PBEsol+SOC gives Fe substituting for Pd in PdSiS3 (C2/m) (1 in 6) a total magnetization of the cell of 3.986 Bohr magnetons, a maximum local spin moment of 3.278 Bohr magnetons and a max. abs. orbital moment on a single atom of 0.057 Bohr magnetons. r2SCAN gives NaSrLaBr6 (P3, #143) a unit-cell edge length a of 8.072 Å and a lattice parameter c of 4.693 Å. HSE06 gives TiV2WSi8 (P2, #3) a DOS within ~0.4 eV of EF of 0.262 states/eV per atom. HSE06 predicts that Mg4Ir2GeSi (P-6m2, #187) has a DOS within ~0.4 eV of EF of 0.195 states/eV per atom. rev-vdW-DF2 gives the Mg2Sc2Ag3(10-11) surface (R-3m, #166) (film 8.1 angstroms in thickness) an E_vac − EF of 3.74 eV. HSE06 predicts that Sr2PtAl (R3m, #160) has a DOS within ~0.2 eV of EF of 0.665 states/eV per atom and a ⟨vF⟩ of 5.265 10⁵ m/s. r2SCAN predicts that PrCu2Si2 (I4/mmm, #139) has an atomic volume of 16.4 Å3/atom. HSE06 gives Sr2AlGeP (P2_1/m, #11) an atomic volume of 28.7 Å3/atom. rVV10 gives TaSn3S8 (C2/m, #12) a DOS within ~0.4 eV of EF of 0.210 states/eV per atom. WC predicts that the LaZnAl(100) surface (Imm2, #44) (film 6.9 angstroms in thickness) has an E_vac − EF of 2.89 eV. HSEsol predicts that the (100) surface of Pt2Sn (I4/mmm) (9.8 Å film) has a calculated bandgap of 0.00 eV. PET-OMat-S (machine-learned potential) predicts that a selenium dopant on a bromine site (next to 6 K) in CsK2Br3 (P-3m1, #164) (sublattice concentration 1/12) has a substitution energy of 2.78 eV. r2SCAN predicts that Br substituting for S (site 2 of 3) in V5S8 (C2/m) (1 in 16) has a substitution energy of -0.21 eV. r2SCAN predicts that Pb4Cd2S3Se3 (C2/m, #12) has an atomic volume of 25.9 Å3/atom. HSE06 gives the BaHAt(100) surface (P4/nmm, #129) (film 14.2 angstroms in thickness) a surface energy γ of 0.33 J/m^2. SCAN+rVV10 gives K4CdP2 (R-3m, #166) an atomic volume of 35.2 Å3/atom. TM gives the rutile magnesium fluoride(101) surface (P4_2/mnm, #136) (film 12.8 angstroms in thickness) an EA of 2.40 eV. HISS gives a 2D sheet of CaBi2S4 (R-3m, #166) (layer count 1) a calculated min. direct gap of 2.856 eV. BLYP predicts that the (110) surface of Na3BrI2 (I4/mmm) (15.7 Å film) has a calculated min. direct gap of 3.813 eV. r2SCAN predicts that a germanium dopant on an aluminum site in Hf3Ti3Al2 (Pmmm, #47) (sublattice concentration 1/8) has a DOS within ~0.4 eV of EF of 0.960 states/eV per atom. HSE06 predicts that the (11-20) surface of BaRuPtO6 (P312) (10.5 Å film) has a maximum local spin moment of 1.720 Bohr magnetons. HSE06 gives a hafnium dopant on a mercury site in zinc-blende mercury selenide (F-43m, #216) (sublattice concentration 1/16) a calculated E_gap (HOMO-LUMO) of 0.000 eV. PBEsol predicts that a lithium dopant on a magnesium site (8-fold site) in Mg4Au5Cu (P4/mmm, #123) (sublattice concentration 1/16) has a substitution energy of 0.12 eV. SevenNet-0 (machine-learned potential) gives a niobium dopant on a tantalum site (site 1 of 3) in a sheet of Ta5S8 (sublattice concentration 1/10) a substitution energy of -0.02 eV. PBEsol+SOC predicts that the MnIr2Al4(0001) surface (R-3m, #166) (film 13.4 angstroms in thickness) has a magnetization M of 0.45 μB per atom. AM05 gives the Ag5Cu2(11-20) surface (R-3m, #166) (film 4.2 angstroms in thickness) (remark: doubtful) a DOS within ~0.2 eV of EF of 0.257 states/eV per atom. PBEsol gives the (11-20) surface of CoPtNiAl (R3m) (5.4 Å film) a DOS within ~0.2 eV of EF of 1.114 states/eV per atom, an electron spin polarization in an energy window around EF of -65.27 % and a maximum local spin moment of 1.635 Bohr magnetons. LDA gives a 2D sheet of VSe5 (Cmcm, #63) (layer count 1) an electron spin polarization in an energy window around EF of 64.87 % and a maximum local spin moment of 1.007 Bohr magnetons. PET-OMat-S (machine-learned potential) gives the KBaSb(11-20) surface (P6_3/mmc, #194) (film 8.9 angstroms in thickness) a surface energy γ of 0.35 J/m^2. mBEEF predicts that a neutral sulfur-on-selenium antisite (site 2 of 6) in NbMo3S2Se6 (Cm, #8) (24 atoms per supercell, pure elements as reference) (remark: doubtful: it includes the strain energy of another functional's geometry) has an E_form of -0.42 eV. r2SCAN predicts that Sr4Cu4SbAs3 (I4mm) has a calculated bandgap of 0.00 eV. PBEsol predicts that HfTaNi6 (P-6m2) has a DOS within ~0.4 eV of EF of 0.460 states/eV per atom.